formula, case, functional, remark, result
short-circuited TiN(111)/ZrO₂(001)/TiN(111) capacitor with a polar Pca2_1 film and Ti-terminated electrodes, "8 cation planes thick, rock-salt TiN strained to fit the film, abrupt single-domain model, polarization counted from cubic fluorite, with 1/2 F added for each outermost cation at its top interface, polarized away from the top interface", r2SCAN+rVV10, "not checked against measurements; a band edge is near the Fermi level in r2SCAN+rVV10, so carriers may spill into the film; electrons in the film probably pin an interface's barrier; a band edge is near the Fermi level in r2SCAN+rVV10, so carriers may spill into the film in the reference capacitor; electrons in the film probably pin an interface's barrier in the reference capacitor", top-contact Schottky barrier for electrons minus that of the stoichiometric contact -0.08 eV
Pt(111)/w-Al₀.₆₇Sc₀.₃₃N(0001)/Pt(111) capacitor in short circuit, "8 cation planes thick, ordered alloy with zigzag chains of the rarer cation, fcc Pt strained to fit the film, abrupt single-domain model, with Hf in place of all the outermost cations at its top interface, polarized toward the top interface", PBEsol on r2SCAN+rVV10 geometries, not checked against measurements, top-contact Schottky barrier for electrons minus that of the stoichiometric contact -1.13 eV
tetragonal-phase (P4mm) BaTiO₃(001) with SrO-terminated SrRuO₃(001) top and bottom contacts shorted together, "17 cation planes thick, ending in TiO2, cubic perovskite SrRuO3 strained to fit the film, abrupt single-domain model, with Al in place of all the outermost cations at its top interface, polarized toward the top interface, reached by spontaneous reversal from the opposite polarity", LDA on r2SCAN+rVV10 geometries, not checked against measurements; sensitive to spin, shift of the top interface's electron barrier from the stoichiometric interface's (with the stoichiometric capacitor polarized the opposite way) 0.14 eV
a shorted capacitor of polar (Pca21) HfO2 (001) between Ti-ended TiN(111) electrodes, "8 cation planes thick, rock-salt TiN strained to fit the film, abrupt single-domain model, polarization counted from cubic fluorite, with 1 O removed for each outermost cation at its top interface, polarized toward the top interface", TASK on r2SCAN+rVV10 geometries, not checked against measurements; electrons in the film probably pin an interface's barrier, top-contact Schottky barrier for electrons minus that of the stoichiometric contact -1.26 eV
a shorted capacitor of tetragonal (P4mm) BaTiO3 (001) between Pt(001) electrodes, "17 cation planes thick, ending in TiO2, fcc Pt strained to fit the film, abrupt single-domain model, with Al in place of all the outermost cations at its top interface, polarized toward the top interface", r2SCAN+rVV10, "not checked against measurements; carriers spilled into the film in r2SCAN+rVV10, so barriers and fields reflect a pinned band edge, not the interface; carriers spilled into the film in r2SCAN+rVV10, so barriers and fields reflect a pinned band edge, not the interface in the reference capacitor", top-contact Schottky barrier for electrons minus that of the stoichiometric contact 0.05 eV
a shorted capacitor of polar (Pca21) Hf0.5Zr0.5O2 (111) between Pt(111) electrodes, "6 cation planes thick, ordered alloy, fcc Pt strained to fit the film, abrupt single-domain model, polarization counted from cubic fluorite, with La in place of all the outermost cations and 1/2 O removed for each outermost cation at its top interface, polarized away from the top interface", r2SCAN+rVV10, not checked against measurements; an electrode reconstructed in the reference capacitor, top-contact Schottky barrier for electrons minus that of the stoichiometric contact 0.96 eV